Q: What does ωB97M-V//r²SCAN+rVV10 with a CCSD(T) cluster correction give for the reaction GeH4(g) + H* → GeH3* + H2(g) (exchange with a surface group; the molecule's Ge atom gives one of its own H atoms to the leaving group, and takes the surface's) at a surface Si atom on H/Si(001)-(2×1) (2.36 nm² simulation cell) (remark: not checked against measurements)?
A: The activation barrier (from the adsorbed state) is 2.24 eV, the transition-state energy (relative to the separated reactants) is 1.98 eV, the reverse barrier (from the adsorbed products) is 2.31 eV and the overall barrier (largest rise from any state to a later one, desorption included) is 2.24 eV.